Computed values

an Al1 Ge3 Ru4(103) slab [P4/mmm] was studied in r2SCAN, where its surface energy equals 1.84 J/m2. Within r2SCAN, a Ge2 Ni4 Y1(201) slab [P4$_2$/mnm] (spin polarisation off) is found to have a surface energy of 1.64 J/m2.